According to PBE0-D3(BJ)/SMD//B3LYP-D4, the reaction of SiH2(OH)-SiH3 with H2O2/HF in water (Si-Si bond oxidation, silicon cluster model) (3 further explicit waters, etchant at 1 mol/L, its parts already together, multistep oxidation) (remark: this method missed its lab check) has a ΔG‡ at 25 °C (maximum rise in G from the reactants or any prior minimum) of 83.8 kJ mol⁻¹ and a log10 of the per-bond transition state theory rate in s⁻¹ at 25 °C with 1 M preformed etchant complex of -1.9. According to rev-vdW-DF2, Al(CH3)3 on Al3Ta(110) with Al termination and an Ta precoverage of 17.9 per nm² (1.4 nm² cell) (remark: an adsorbed state may be short-lived; it may split as it lands) has a shortest interfacial Al–Ta bond, adsorbate Al to surface Ta of 2.74 angstrom, a shortest interfacial C–Ta bond, adsorbate C to surface Ta of 2.48 angstrom, a shortest interfacial H–Ta bond, adsorbate H to surface Ta of 2.14 angstrom, a length of the longest Al-C bond within the adsorbed species of 2.24 angstrom and a C–H bond length in the adsorbate of 1.14 angstrom. At the G0W0@ωB97X-D3(BJ)//ωB97X-D3(BJ) level, gaseous SiBr(NMe2)3 (name: bromotris(dimethylamino)silane) shows a binding energy of occupied level 7 counted down from the HOMO, degenerate levels counted once of 13.9 eV, a binding energy of occupied level 8 counted down from the HOMO, degenerate levels counted once of 15.2 eV, a binding energy of occupied level 9 counted down from the HOMO, degenerate levels counted once of 15.5 eV, a binding energy of occupied level 10 counted down from the HOMO, degenerate levels counted once of 15.7 eV, a binding energy of occupied level 11 counted down from the HOMO, degenerate levels counted once of 16.4 eV and a binding energy of occupied level 12 counted down from the HOMO, degenerate levels counted once of 17.4 eV. According to B3LYP-D4/C-PCM, the first intermediate in the aqueous cleavage of the Si-Si bond of Si(OH)3-SiH2F (a cluster model of silicon) by HF (3 further explicit waters, etchant at 1 mol/L, associative path; at this point: adduct) has a Si–Si_LG distance (LG: leaving group) of 2.342 angstrom, a new Si–F bond length of 1.777 angstrom and an angle between the newly formed bond and the leaving-group bond of 82 °.